With r2SCAN+rVV10, we obtain for Rb₅Au₃S₄ (C2) a modulus of rigidity (G) of 5 GPa and a tensile modulus of 14 GPa.

Calculations on Co(OH)₃ (P2₁2₁2₁) with r2SCAN+U+rVV10 yield a calculated smallest direct gap of 2.49 eV.

Calculations on Mg₂Ti₂NbN₅ (Pnma) with r2SCAN meta-GGA yield a bulk modulus of 240 GPa.

Calculations on Li₂CdGe (Fm3̄m) with r2SCAN meta-GGA yield a ρ of 5.08 g cm⁻³, an energy above the lowest-energy combination of other phases of 77 meV/atom, a cohesion energy of 2.28 eV/atom and a density of states at the Fermi level of 0.32 per eV per atom.

With r2SCAN meta-GGA, we obtain for Rb₂AgH₃ (P2₁/c) a ρ of 3.36 g cm⁻³ and a cohesion energy of 2.07 eV/atom.

With r2SCAN meta-GGA, we obtain for LaNiPt₄ (P6̄m2) a bulk modulus of 188 GPa.

With r2SCAN meta-GGA, we obtain for VB2 (P63/mmc) a modulus of rigidity (G) of 244.3 GPa and a tensile modulus of 565 GPa. As measured, VB2 (P6/mmm) has a Young's modulus of 510 GPa.

With PBE+U linear response, Monte Carlo, we obtain for RbCoCl3 (P4/mmm) (transition: Néel) a Néel temperature from linear-response theory of 217 K. Measurements on RbCoCl3 (CsNiCl3 type, P63/mmc) find a Néel temperature of 28 K (approximate; upper of two magnetic transitions).

With r2SCAN meta-GGA, we obtain for defect chalcopyrite HgGa2Te4 (I-4) an optical dielectric constant calculated with r2SCAN of 10.03.

Calculations on MgAlZrN₃ (R3m) with HSE06 hybrid DFT yield a calculated smallest direct gap of 3.34 eV.

With DFT (PBE), we obtain for Ta₅W₂Os₂ (C2/m) a ΔEf of -0.3 eV/atom.

With r2SCAN meta-GGA, we obtain for TlPbI3 (R-3) a ρ of 5.57 g cm⁻³, an energy above the lowest-energy combination of other phases of 22 meV/atom and a cohesion energy of 2.48 eV/atom. In the lab, TlPbI3 (perovskite-like) shows a density of 6.6 g/cm³.

With r2SCAN meta-GGA, we obtain for NaAgI2 (R-3m) a ΔEf of -0.9 eV/atom.

With r2SCAN meta-GGA, we obtain for Ta₄VC₅ (I4/mmm) a ΔEf of -0.6 eV/atom.

With r2SCAN meta-GGA, we obtain for Sr₂Fe₃As₄ (Ccce) a ΔEf of -0.7 eV/atom.

Calculations on Rb3VO(CO3)(O2)2 (Cm) with r2SCAN+rVV10 yield a calculated smallest direct gap of 2.78 eV.

With r2SCAN+U, we obtain for BaFeO2 (C2/c) (remark: the magnetic order is undecided) a magnetic moment of 0.3 μB/atom.

With r2SCAN+rVV10, we obtain for Cs2TeAt4I2 (I4/mmm) a magnetic moment of 0.0 μB/atom.

With HSE06 hybrid DFT, we obtain for Li3TaS4 (Pmn21) a cell volume per atom of 22 Å^3/atom.

With r2SCAN meta-GGA, we obtain for LiAg2IrF6 (R-3) a ρ of 7.22 g cm⁻³, an energy above the lowest-energy combination of other phases of 14 meV/atom and a cohesion energy of 3.73 eV/atom.

With DFT (PBE), we obtain for ordered Rb₀.₅Li₀.₅Sn (Fd3̄m) a cell volume per atom of 37 Å^3/atom.

With HSE06 hybrid DFT, we obtain for Cs2SnBi2 (P42/mcm) a calculated bandgap energy of 0.7 eV.

Calculations on Rb2SrMgP2 (Ibam) with r2SCAN+rVV10 yield a ΔEf of -0.8 eV/atom.

Calculations on BiZnO2I (P4mm) with DFT (PBE) yield a ρ of 6.76 g cm⁻³, an energy above the lowest-energy combination of other phases of 56 meV/atom and a cohesion energy of 3.33 eV/atom.